Calculated properties

Crystal & Case & Method & Remark & Length of the C–H bond [Å] & Height above the topmost non-hydrogen atom of the adsorbate-free surface [Å] \\
\hline
amorphous Al2O3 bearing 7.2 OH groups per square nanometer & C atom (in a molecule with no bond to the surface; bonded to H, 2 C and Ru; C-C 1.43 to 1.51 Å, C-Ru 2.24 Å; one of 2 alike) of intact adsorbed tricarbonyl(1,3-cyclohexadiene)ruthenium, coverage = 0.90/nm2 & r2SCAN+rVV10 & one small patch, and a learned potential made the glass; the surface is metastable, as it has a lower form & 1.09 & 2.8 \\